{"formula": "Na2RuIrO6", "sg": "C2/m", "xc": "r2SCAN+rVV10", "computed energy band gap [eV]": 0.0}
{"formula": "Fe2Ge2O7", "sg": "C2/m", "xc": "HSE06", "largest local moment [μ_B]": 4.01, "μ0M [T]": 0.00, "energy gain of the FM state over the most stable alternative spin configuration [meV per magnetic atom]": -47}
{"formula": "sodium lutetium cadmium oxide Na₇Lu₇Cd₂O₁₆", "sg": "P222", "xc": "HSE06", "computed energy band gap [eV]": 4.3}
{"formula": "alpha-NaFeO₂", "sg": "R3̄m", "case": "element: Fe", "xc": "r2SCAN, contact part", "Fermi contact field at the iron nucleus [T]": 23.5}